Calculated properties

Q: What does DFT (PBEsol) give for Chevrel-phase Mo3S4?
A: The shear modulus is 34 GPa and the modulus of elasticity is 89 GPa.

Q: What does r2SCAN meta-GGA give for GaSiO3 [No. 15]?
A: The heat of formation is -2.32 eV atom⁻¹.

Q: What does r2SCAN meta-GGA give for WRe2B [Cmcm]?
A: The intermediate principal plasma energy normalized to the largest is 0.95, the solar absorptance of a flat surface is 40 %, the visible light transmission (VLT) at 200 nm film thickness is 0.00 %, the quasi-static Q_LSPR (−ε1/ε2) at 555 nm is 0.00, the R at 555 nm is 57 % and the reflectance difference between polarizations at 555 nm is 9 points.

Q: What does r2SCAN, from the optical spectrum give for calcium bismuth oxide (Ca3Bi2O7) [No. 36]?
A: The plasma frequency ωp of the free electrons is 2.15 eV.

Task: estimate the r2SCAN, for the best-conducting or the mean polarisation result for intermetallic TaNb2Au [No. 65] (remark: above a zero of ε1 at 3.10 eV that is too damped to count).
Answer: lowest plasmon energy (best-conducting or mean polarization) 15.60 eV

Q: What does r2SCAN meta-GGA give for nickel hafnium fluoride (NiHfF6) [No. 148]?
A: The heat of formation is -3.38 eV atom⁻¹.

Task: estimate the r2SCAN meta-GGA result for copper chromium telluride (Cu3Cr3Te8) [No. 166].
Answer: volume 24.9 A^3/atom

Task: estimate the r2SCAN+rVV10 result for the (010) surface of TlAgHgSe3 [Cm].
Answer: surface energy σ 0.36 J/m^2

Q: What does r2SCAN meta-GGA give for RhPd4 [I4/m]?
A: The volume is 14.8 A^3/atom.

Task: estimate the r2SCAN meta-GGA result for hafnium boride (Hf3B4) [No. 71].
Answer: root-mean-square band velocity at EF 6.02 10⁵ m/s, a-axis plasma energy ħω_p 5.65 eV, plasma energy along the b direction 3.77 eV and ħω_p,c 3.31 eV

Task: estimate the r2SCAN meta-GGA result for the (2 1 1) surface of copper vanadium selenide (Cu3VSe4) [No. 215] (remark: may be polar).
Answer: surface energy σ 0.65 J/m^2

Task: estimate the r2SCAN meta-GGA result for barium vanadium chloride (Ba2VCl6) [No. 14] (remark: the magnetic order is undecided).
Answer: net magnetization 0.00 Bohr magnetons per atom

Q: What does r2SCAN meta-GGA give for A15 Nb3Ge [Pm-3n] (remark: the magnetic order is undecided)?
A: The net magnetization is 0.12 Bohr magnetons per atom.

Task: estimate the r2SCAN meta-GGA result for the (1 1 0) surface of intermetallic Y12Pd6Al [No. 204].
Answer: workfunction 3.43 eV

Task: estimate the r2SCAN meta-GGA result for Zr8Sn4CN3 [No. 164].
Answer: B0 146 GPa

Task: estimate the r2SCAN meta-GGA result for chromium boride (Cr3B4) [No. 71].
Answer: TDDFT absorption depth at 30.4 nm 33.1 nm, TDDFT absorption depth at 58.4 nm 6.2 nm, reflectance at a wavelength of 30.4 nm from time-dependent density functional theory 0.55 % and reflectance at a wavelength of 58.4 nm from time-dependent density functional theory 38.9 %

Task: estimate the HSE06 hybrid DFT result for calcium aluminum oxide (Ca3Al2O6) [No. 146].
Answer: calculated smallest direct band-gap energy Eg,dir 5.22 eV, density ρ 2.95 g/cm3 and energy relative to competing phases 54 meV atom⁻¹
When Ca3Al2O6 (cubic, Pa-3) is measured, the density is 3.038 g/cm³ (298 K).

Q: What does r2SCAN meta-GGA give for intermetallic YMg3Ga2 [No. 71]?
A: The line resistivity at 8 nm linewidth and 300 K (square cross-section, r2SCAN with any spin-orbit coupling correction) is 117.1 μΩ-cm, the Drude relaxation time at room temperature (r2SCAN, with any spin-orbit correction) is 9.7 fs, the phonon-limited resistivity at 77 K from the Ziman formula (r2SCAN, including any spin-orbit correction) is 14.72 μΩ-cm, the r2SCAN plasma energy including any spin-orbit correction is 2.52 eV, the (1/ρ)(dρ/dT) of the phonon-limited resistivity at room temperature in r2SCAN with any SOC correction is 0.353 % per K and the ρ_max/ρ_min over directions (r2SCAN, SOC-corrected where applicable) is 1.12.

Task: estimate the DD-r2SCANH with spin-orbit coupling result for HgBeTe2 [I-42d].
Answer: calculated band gap 1.65 eV

Task: estimate the r2SCAN meta-GGA result for intermetallic La4Cu3Bi8 [No. 111].
Answer: heat of formation -0.69 eV atom⁻¹

Q: What does HSE06 hybrid DFT give for CaInO(BO3) [No. 62]?
A: The calculated band gap is 4.67 eV.

Task: estimate the Boltzmann equation in r2SCAN+rVV10 result for Sb2TeSe2 [R-3m].
Answer: r2SCAN BTE mode-averaged phonon linewidth normalized by frequency at room temperature 25.10 %

Q: What does AMSET without the carriers' screening of phonons (r2SCAN's bands fitted to HSE06's, with spin-orbit coupling) give for Ge4Se3S [No. 2]?
A: The thermoelectric power from AMSET for 10¹⁹ holes/cm³ at 600 K is 447 μV K⁻¹, the hole POP scattering rate at 600 K (undoped crystal) is 111.9 per ps, the relative contribution of polar optical phonons to hole scattering in the pure crystal at 600 K is 87 % and the p-type conductivity at p = 10¹⁹ cm⁻³ and 600 K (AMSET) is 22 S/cm.

Task: estimate the r2SCAN meta-GGA result for Ho3ScO6 [Ia-3].
Answer: shear modulus 72 GPa and modulus of elasticity 189 GPa

Task: estimate the r2SCAN+rVV10, harmonic result for indium gallium telluride (InGa2Te3) [No. 12].
Answer: r2SCAN frequency of the lowest optical mode at Γ (negative values denote imaginary frequencies) 34 cm⁻¹, r2SCAN maximum zone-center phonon frequency without the nonanalytic correction 267 cm⁻¹, r2SCAN frequency of the softest cell-doubling mode (imaginary shown as negative) 8 cm⁻¹, r²SCAN minimum phonon frequency (negative if imaginary, otherwise set to 0) 0 cm⁻¹, highest phonon frequency calculated with r2SCAN 268 cm⁻¹ and phonon DOS centroid (r2SCAN) 124 cm⁻¹

Q: What does r2SCAN meta-GGA give for the (1 3 1) surface of thulium tantalum nitride (TmTa2N4) [No. 63]?
A: The surface energy σ is 1.77 J/m^2.

Q: What does r2SCAN+rVV10 give for the (2 1 1) surface of Cu3SbTe4 [No. 121]?
A: The surface energy σ is 0.47 J/m^2.

Q: What does r2SCAN meta-GGA give for Cu2BS3 [No. 36]?
A: The shear modulus is 36 GPa and the modulus of elasticity is 97 GPa.

Q: What does r2SCAN meta-GGA give for the (1 0 0) surface of CdSnAsP [No. 24]?
A: The surface energy σ is 0.66 J/m^2.

Q: What does r2SCAN meta-GGA give for the (1 1 -1) surface of intermetallic Ca2Pd2Sn [No. 15]?
A: The surface energy σ is 0.90 J/m^2.

Q: What does r2SCAN meta-GGA give for YMoN3 [C2/c]?
A: The density ρ is 5.06 g/cm3, the energy relative to competing phases is -63 meV atom⁻¹ and the cohesive energy of the solid is 5.94 eV atom⁻¹.

Task: estimate the AMSET without the carriers' screening of phonons (r2SCAN's bands fitted to HSE06's, with spin-orbit coupling) result for LiAlTe2 [I-42d].
Answer: μn at 600 K from AMSET 31 cm2/V·s, AMSET power factor at 600 K and optimal electron doping 16.1 μW/(cm K²), Seebeck coefficient calculated with AMSET at 600 K and an electron concentration of 10¹⁹ cm⁻³ -380 μV K⁻¹, zT_max (n-type, 600 K, assumed κ_lat) 0.58, AMSET electron mobility along the second-best axis at 600 K 30 cm2/V·s and intrinsic electron–polar-phonon scattering rate at 600 K 105.1 per ps